First-principles data

rock-salt TiC in Fm-3m, No. 225, vanadium substituting for Ti; r²SCAN (remark: not checked against measurements); diagonal component of the isotropic elastic dipole tensor, P11 = P22 = P33 (positive for lattice expansion): -4.7 eV
a free-standing (100) film of 8 cation layers cut from tetragonal (P42/nmc) HfO2, indexed on a 3.6 × 3.6 × 5.2 Å cell, with 2 × (O replaced by 2 F) on each face per 37 Å² cell; r²SCAN+rVV10 (remark: not checked against measurements; it may have no barrier to the lower form; only metastable); avg. cation Bader charge, cation layer no. 1 from surface, avg. of both faces: 2.68 e; avg. cation Bader charge, cation layer no. 2 from surface, avg. of both faces: 2.70 e; avg. cation Bader charge, cation layer no. 3 from surface, avg. of both faces: 2.68 e; avg. cation Bader charge, cation layer no. 4 from surface, avg. of both faces: 2.68 e
clean InN(10-10) surface, reaction Ga(CH3)3(g) → Ga(CH3)2* + CH3* (dissociative adsorption; Ga(CH3)2 goes to the N atom and CH3 to the In atom) at two bonded surface atoms (bare In and bare N), 1.61 nm² simulation cell; rev-vdW-DF2//r²SCAN+rVV10 (remark: r2SCAN+rVV10 missed its lab check on barriers); Ea from the adsorbed state: 0.07 eV; apparent activation energy (TS relative to the separated reactants): -1.45 eV; reverse barrier: 0.81 eV
amorphous InGaZnO4 with 6.9 OH groups/nm², surface Ga atom (bonded to 4 O, and to N of the adsorbate; 0.8 Å below the adsorbate-free surface's top heavy atom; one of 2 alike) beside intact adsorbed ZrCp(NMe2)3, adsorbed at an areal density of 0.86/nm²; r²SCAN on r²SCAN+rVV10 geometries (remark: one small patch, and a learned potential made the glass; the surface is metastable, as it has a lower form; at best metastable, as a reacted form is lower); atoms-in-molecules (AIM) charge on Ga in the ground state: 1.88 e; final-state Bader charge of Ga, including the core-hole charge: 2.25 e; full span of initial-state Ga 2p3/2 XPS shifts within the set of like atoms (highest − lowest): 0.17 eV
one Mo atom incorporated in the a-SiC:H network with 42% H, q = +2, midgap Fermi level, mean over the most stable site in each supercell; DD-PBE0 on r²SCAN geometries (remark: not checked against measurements; the glass is a bond-switching model); formation energy with μ_Mo set to the energy of an isolated Mo atom: -0.56 eV
amorphous 1:2:1 indium-gallium-zinc oxide, Zn atom (bonded to 4 O; to 5 O without the defect; 3.29 Å from the defect) at an O vacancy holding two H (charge 0; as two H on metals; the missing O was bonded to 1 In, 2 Ga and 1 Zn; nearest metals Zn at 1.9 Å, Ga at 2.0 Å, In at 2.2 Å, Ga at 3.0 Å and Ga at 3.2 Å); LAK on r²SCAN geometries (remark: such values missed their lab check; a learned potential made the glass; includes a lasting rearrangement of the glass; the sign means little, as η is near 1); ⁶⁷Zn NMR quadrupolar coupling parameter C_Q: 20.8 MHz
gas-phase fragmentation of the AlOBr⁻ anion to Br⁻ and neutral AlO; ωB97M-V//ωB97X-D3(BJ) (remark: not checked against measurements); ΔE_diss(0 K): 2.09 eV
Hf1 O4 Zr1 in Cmmm, No. 65, Cr in an interstitial position (Cr_i); DD-RSH-CAM (remark: a lower state may be missing; less sure for a partly filled d or f shell; this method missed its lab check); (+1/0) thermodynamic transition level above the valence band edge: 6.13 eV; donor ionization energy (+1/0): 0.33 eV
elementary step SiHCl3* + * → SiCl3* + H* on Mo(111); harmonic transition-state theory on r²SCAN+rVV10//rev-vdW-DF2 (remark: the same calculation in rev-vdW-DF2 missed its lab check on barriers; it probably has a faster way to split; the saddle is mainly another motion than the bond's breaking; further bonds break past the saddle); log10 kf(200 °C) in s⁻¹: 12.4; log10 kf(300 °C) in s⁻¹: 12.5; log10 kf(400 °C) in s⁻¹: 12.5; 300 °C reverse rate constant per site at unit coverages, log10(k/s⁻¹): -10.7; log10 of the reactive sticking coefficient at 300 °C: 0.0
amorphous Si2N2O with 1.7 NH2, 3.4 OH and 3.4 NH per nm², PCl3 adsorbed, 1.18 nm² cell, gas at 10 Pa; transition-state theory on ωB97M-V//r²SCAN+rVV10 (remark: not checked against measurements; one patch of a glass that a learned potential made; the slab has a lower form); log10 of the equilibrium fractional coverage by the intact molecule at 250 °C, ignoring reactions: -7.4
amorphous Al2O3 with 7.2 OH/nm², reaction [C6H5N]H* + Mo(NMe2)4 → [C6H5N]Mo(NMe2)3* + HNMe2 (Mo(NMe2)4 = tetrakis(dimethylamido)molybdenum) at a full inhibitor layer of aniline (bound by aniline + OH* → C6H6N* + H2O; 4.5 per nm²), 1.11 nm² supercell, gas pressure 10 Pa; transition-state theory on rev-vdW-DF2//r²SCAN+rVV10 (remark: not checked against measurements; from a constrained structure, not a true saddle; one patch of a glass that a learned potential made; the slab has a lower form; with estimated vibrations); activation energy for reaction out of the adsorbed state from the Arrhenius equation at 250 °C: 6.00 eV; log10 of the rate constant from the adsorbed state in s⁻¹ at 250 °C: -48.4; log10 of the reaction probability at 250 °C: -62.6
the gas-phase dissociation 4-MeOC6H4NH2⁺ → C6H6N⁺ (SMILES Nc1cc[c]cc1) + OCH3, parent molecule: 4-methoxyaniline; ωB97M-V//ωB97X-D3(BJ) (remark: not checked against measurements); ΔE_diss(0 K): 4.90 eV
Mo1 Si2 in I4/mmm, No. 139, migration of the Zn interstitial; PBEsol on r²SCAN geometries (remark: not checked against measurements; may not be converged with the cell's size); dissolution energy of Zn at the rate-limiting saddle point (reference: bulk zinc): 7.11 eV
elementary step SiH2F* + * → SiH2* + F* on Ir(211); RPBE//rev-vdW-DF2 (remark: not checked against measurements; a pose with a barely broken bond is lower); energy of reaction with all species adsorbed separately: 0.35 eV
(CH3)3CNH2 adsorbed on the N/Ti termination of TiN(100); r²SCAN+rVV10//rev-vdW-DF2 (remark: the same calculation in rev-vdW-DF2 missed its lab check on binding energies); ΔG_ads (harmonic approximation, 200 °C, 10 Pa): 0.11 eV; ΔG_ads (harmonic approximation, 300 °C, 10 Pa): 0.37 eV; ΔG_ads (harmonic approximation, 400 °C, 10 Pa): 0.62 eV
gaseous MnH2⁺, quintet, rearranged, cation of: manganese dihydride; ωB97X-D3(BJ); shortest d(Mn–H): 1.757 angstrom; hydrogen–manganese–hydrogen angle: 27 °
Ni2 Si1 in Pnma, No. 62, F trapped at a vacancy of Si, relative to the defect-free crystal, F adjacent to 10 Ni, HF as F source and H2 as by-product, pure Si as reservoir for the removed Si; RPBE on rescaled r²SCAN geometries (remark: not checked against measurements); heat of solution without zero-point correction: 3.92 eV; solution energy with zero-point vibrational energy (ZPVE) evaluated at the r2SCAN level: 3.84 eV
gas-phase dissociative ionization e⁻ + ZnMe(Me-amd) → ZnMe + Me-amd⁺ (rearranged) + 2 e⁻, Me-amd: N,N'-dimethylacetamidinato; r²SCAN-D4//ωB97X-D3(BJ) (remark: not checked against measurements); thermochemical reaction threshold ΔE(0 K): 11.72 eV
β-Ga2O3 in C2/m, No. 12, C in an interstitial position (C_i), net magnetization 1 μB (q = +3), 0 μB (q = +2), metastable geometry for q = +2; HSE (remark: one charge is never the lowest (negative U); a lower electronic state was found; the host also self-traps holes; such energies were too low in their lab check); vertical emission energy for radiative hole capture at charge state +2: 0.11 eV
tetragonal (P42/nmc) HfO2 with Ba on 3.12% of the cation sites and compensating vacancies on 1.56% of the O sites, clamped to the polar phase's (111) plane at -2% biaxial strain, in its own lowest orientation, one quasi-random Hf31BaO63 cell; GGA-PBEsol (remark: not checked against measurements; the tetragonal cell is distorted, and is tetragonal only on average); ε∞ (mean): 5.12
CClBr → CBr + Cl (gas phase); r²SCAN-D4//ωB97X-D3(BJ) (remark: not checked against measurements); BDE at 0 K: 3.42 eV
cleavage of AlH(CH3)2Cl* into AlH(CH3)Cl* and CH3* on γ-TiAl(110) terminated by Al; r²SCAN+rVV10//rev-vdW-DF2 (remark: the same calculation in rev-vdW-DF2 missed its lab check; a bond is so stretched that an adsorbate may be little more than its pieces; a lower path, on which other bonds change too, may exist; the slab's lower magnetic state isn't used; further bonds break past the saddle); energy barrier for the surface reaction from the adsorbed initial state: 0.38 eV
bare (110) face of RuAl, surface Ru atom (bonded to 6 Al and 4 Ru, and to Ti and I of the adsorbate; 0.1 Å above the adsorbate-free surface's top heavy atom; one of 2 alike) beside reacted TiI4 (split into I3Ti (on Al and Ru) and I (on Al and Ru)), adsorbed at an areal density of 1.00/nm²; r²SCAN ΔSCF on r²SCAN+rVV10 geometries (remark: its lab check passed, but had no case like this; other products may be lower); Ru 3d5/2 core-level shift with respect to the substrate line: 0.46 eV; initial-state term of ΔEB(Ru 3d5/2) relative to the substrate line: 0.41 eV; final-state contribution to the Ru 3d5/2 core-level shift relative to the substrate peak: 0.05 eV
P1 Re2 in Pnma, No. 62, after r2SCAN structural relaxation, unit cell with b < a < c; r²SCAN + spin-orbit coupling; Fermi velocity averaged over the Fermi surface: 4.71 ×10⁵ m/s